Computed values

With HSE06, we obtain for platinum at the silicon position in 4H-SiC (4H polytype, charge 0, spin 1, on the hexagonal site of Si, about Cs symmetry, nucleus: Pt with 4 C at 2.03 to 2.09 Å, part of the defect and with the most spin) (remark: transition-metal guests' couplings missed their lab check; the ground state is unsure; much of the isotropic part may be the PAW potential's error; the orbital term is left out, and may be large) an isotropic ¹⁹⁵Pt hyperfine coupling a of -554 MHz.
With r2SCAN on HSE06 geometries, we obtain for a substitutional platinum impurity in diamond (C) (charge -2, spin 1, about C3v symmetry, nucleus: Pt with 7 C at 1.89 to 2.52 Å, part of the defect and with the most spin) (remark: transition-metal guests' couplings missed their lab check; the ground state is unsure; much of the isotropic part may be the PAW potential's error; the orbital term is left out, and may be large; in a test radical the isotropic part was over 25% off the all-electron value) an isotropic ¹⁹⁵Pt hyperfine coupling a of -446 MHz.
With HSE06, we obtain for Pt on Ge's site in diamond-cubic Ge [Fd-3m] (at the measured lattice, charge +1, spin 1/2, about C3v symmetry, nucleus: Pt with 4 Ge at 2.41 Å, part of the defect and with the most spin) (remark: transition-metal guests' couplings missed their lab check; sensitive to the k-mesh; much of the isotropic part may be the PAW potential's error; rough, as it's sensitive to the k-mesh; the orbital term is left out, and may be large) an isotropic ¹⁹⁵Pt hyperfine coupling a of -285 MHz.